Crystal & Space group & Method & Volume [Å³ per atom] \\
\hline
Hg3Zn2Se5 & R3m & GAM & 29.6 \\